Computed values

MgZrPdZn intermetallic in F-43m, neutral magnesium vacancy, relative to the pure elements, supercell of 32 atoms; OFR2 (remark: doubtful: it includes the strain energy of another functional's geometry); E_form: 2.5 eV
BaMgAg in Pnma, (001) surface, 4.5 Å film; HSE06; calculated bandgap: 0.0 eV
MnFe2Co intermetallic in Pmm2; PBEsol; net spin moment: 1.9 μ_B/atom
zirconium titanium nitride ZrTi3N in Pm-3m, neutral nitrogen vacancy, 35-atom supercell; HSEsol; density of states within about 0.4 eV of the Fermi energy: 0.660 states/eV per atom
MoRu2Co intermetallic in P-6m2; r2SCAN; lattice parameter along the a axis: 2.714 Å; c lattice constant: 8.473 Å; crystal density: 10.97 g/cm^3; average nearest-neighbor distance ⟨dNN⟩: 2.607 Å; minimum interatomic distance: 2.580 Å
In6GaBi intermetallic in P4/mmm, magnesium dopant on an indium site (next to 4 Ga and 8 In), 1 of 24 replaced; HSE06; density of states within about 0.4 eV of the Fermi energy: 0.383 states/eV per atom
indium gallium aluminum phosphide In2GaAlP4 in Pm, germanium dopant on a phosphorus site (site 3 of 8), 1 of 16 replaced; PBEsol+D3(BJ) (remark: doubtful); net magnetic moment of the simulation cell (spin only): 0.356 μ_B; max. atomic spin moment ms: 0.110 μ_B
titanium copper oxide Ti3Cu2O in P4_132, manganese dopant on a copper site, 1 of 8 replaced; r²SCAN+rVV10; spin polarization near EF: -4.90 %; net magnetic moment of the simulation cell (spin only): 0.115 μ_B; max. atomic spin moment ms: 3.463 μ_B